Within r2SCAN+rVV10, YNbSi (No. 129) is found to have a mass density of 5.61 g/cm3, a decomposition energy (negative if stable) of -32 meV atom⁻¹, a cohesion energy of 6.04 eV/atom and a DOS at E$_{F}$ of 0.35 per eV per atom. Within r2SCAN+rVV10, Sr$_{3}$Sb$_{2}$O (No. 63) is found to have a mass density of 4.94 g/cm3, a decomposition energy (negative if stable) of 75 meV atom⁻¹, a cohesion energy of 4.10 eV/atom and a DOS at E$_{F}$ of 0.15 per eV per atom. PbZrO$_{4}$ (No. 88) was studied in DFT-r2SCAN, where its mass density equals 8.24 g/cm3, its decomposition energy (negative if stable) equals 47 meV atom⁻¹ and its cohesion energy equals 5.62 eV/atom. Within DFT-r2SCAN, In$_{2}$(CN$_{2}$)$_{3}$ (No. 167) is found to have a mass density of 3.75 g/cm3, a decomposition energy (negative if stable) of -2 meV atom⁻¹ and a cohesion energy of 5.17 eV/atom. Cu$_{2}$MgTe$_{2}$ (No. 164) (spin polarization neglected) was studied in r2SCAN+rVV10, where its mass density equals 6.28 g/cm3 and its cohesion energy equals 3.37 eV/atom. In the lab, CaTiO3 (Pnma) shows a density of 4 g/cm³. Within DFT-r2SCAN, CaTiO$_{3}$ (No. 194) is found to have a mass density of 3.82 g/cm3, a decomposition energy (negative if stable) of 116 meV atom⁻¹ and a cohesion energy of 6.38 eV/atom. When Cu2SiS3 (Cmc21) is measured, the density is 3.81 g/cm³ (high-temperature form). Within DFT-r2SCAN, Cu2SiS3 (Cmc21) is found to have a mass density of 3.99 g/cm3, a decomposition energy (negative if stable) of 8 meV atom⁻¹ and a cohesion energy of 4.09 eV/atom. Within r2SCAN+rVV10, K$_{3}$AlSe$_{3}$ (No. 14) is found to have a mass density of 3.00 g/cm3, a decomposition energy (negative if stable) of -20 meV atom⁻¹ and a cohesion energy of 3.48 eV/atom.